DFT results

[GFN1-xTB (tight binding)] Al2As3Ga2N [Amm2]: volume = 19.9 Å³/atom